DFT results

Si(111), with one F on each top Si atom, etch step (*Si)2SiF2 + HF(g) → (*Si)SiF3 + *SiH (HF breaking the Si-Si back bond; once the site has reacted with 1 F2), 1.15 nm² cell
functional: HSE06-D3(BJ)//r2SCAN+rVV10
remark: not checked against measurements; an adsorbed atom starts beneath the surface
adsorption energy of the unreacted molecule (negative = exothermic): -0.13 eV
best-site reaction energy, ΔE_r, with the separated reactants as the zero of energy: -1.02 eV

α-cristobalite SiO2(101) with a single-silanol density of 4.9 × 10^14 cm⁻², etch step (*NH)(*O)2SiF + HCl(g) → (*O)2SiClF···*NH2 (HCl adding across the Si-N back bond; NH in place of one of the site's O neighbours), 1.63 nm² slab cell
functional: RPBE//r2SCAN+rVV10
remark: not checked against measurements
adsorption energy of the unreacted molecule (negative = exothermic): -0.04 eV
reaction energy relative to the separated reactants: 0.63 eV
best-site reaction energy, ΔE_r, with the separated reactants as the zero of energy: 0.61 eV